Zr3PtGa5 in P-62m; vdW-DF-cx; density of states within about 0.2 eV of the Fermi level 0.562 states/eV per atom
C15 NbCr2 in Fd-3m, -0.8% uniaxial strain along [001]; HISS+SOC; density of states within about 0.2 eV of the Fermi level 0.559 states/eV per atom; energy relative to the unstrained cell -0.167 meV/atom; uniaxial stress, positive in tension 0.790 GPa
IrPtSn4 in P4/mmm; HSE06; density of states within about 0.2 eV of the Fermi level 0.225 states/eV per atom
Al3Fe2Ca in P4/mmm, No. 123, with the lattice vectors of CaRu2Al3; HSE06; density of states within about 0.2 eV of the Fermi level 0.241 states/eV per atom; spin polarisation near the Fermi level -9.28 %; largest spin moment on one atom 2.763 μB
V3Cu in Cmmm, on the lattice of V3Pd; r²SCAN; density of states within about 0.2 eV of the Fermi level 1.048 states/eV per atom; mean Fermi velocity 2.737 10⁵ m/s; Drude plasma energy (mean over directions) 4.841 eV; resistivity times mean free path, ρλ (mean over directions) 7.665 10⁻¹⁶ Ω m²
MoHf in Fd-3m, No. 227; HISS; density of states within about 0.2 eV of the Fermi level 0.760 states/eV per atom; mean Fermi velocity 6.620 10⁵ m/s
Si7C in Amm2, No. 38, +2.25% shear deformation between [100] and [001]; PBEsol; density of states within about 0.2 eV of the Fermi level 0.115 states/eV per atom; energy relative to the unstrained cell 2.019 meV/atom; shear stress 1.656 GPa
AlIn2Hf3 in P4/mmm, No. 123; AM05; density of states within about 0.2 eV of the Fermi level 0.688 states/eV per atom
GaInCa2P2 in P4mm, No. 99, at 3 gigapascals; r²SCAN+SOC; density of states within about 0.2 eV of the Fermi level 0.235 states/eV per atom
Pt2Ir3La in P6/mmm, No. 191, with the lattice vectors of LaIr3Ni2; r²SCAN+rVV10; density of states within about 0.2 eV of the Fermi level 0.655 states/eV per atom
CuAg2Pt3 in P-3m1, No. 164, +1% uniaxial deformation along [11-20]; OFR2; density of states within about 0.2 eV of the Fermi level 0.429 states/eV per atom
2H-niobium diselenide, biaxially strained by +4.5% in the (0001) plane; rVV10; density of states within about 0.2 eV of the Fermi level 1.140 states/eV per atom; energy relative to the unstrained cell 45.75 meV/atom; mean in-plane stress, positive in tension 6.500 GPa